HgZn3STe3 in Amm2, (010) surface, 12.7 Å film | HSE06 | conduction band minimum below the vacuum level 4.70 eV
MgSn5Te6 in C2/m, (010) surface, 19.8 Å film | PBEsol | conduction band minimum below the vacuum level 4.27 eV
(11-20)-oriented ordered LiBa₀.₅Ca₀.₅P surface in P-3m1, 11.0 Å film | r2SCAN | conduction band minimum below the vacuum level 2.04 eV
(010)-oriented InSb₂Se surface in P-1, 14.0 Å film | TASK | conduction band minimum below the vacuum level 3.52 eV
Cd4HgS3Se2 in R3m, (010) surface, 6.3 Å film | HSE06 | conduction band minimum below the vacuum level 3.94 eV
CdCoOS, (100) slab, about 11 Å thick (on the ordered crystal's own axes), with Pb for the outermost Cd | HSE06 (remark: doubtful) | conduction band minimum below the vacuum level 3.91 eV
SnGeTe2, sheet | HSEsol (remark: doubtful) | conduction band minimum below the vacuum level 3.20 eV
SrTe2 in I4/mcm, (100) surface, 6.9 Å film | r2SCAN+SOC | conduction band minimum below the vacuum level 3.78 eV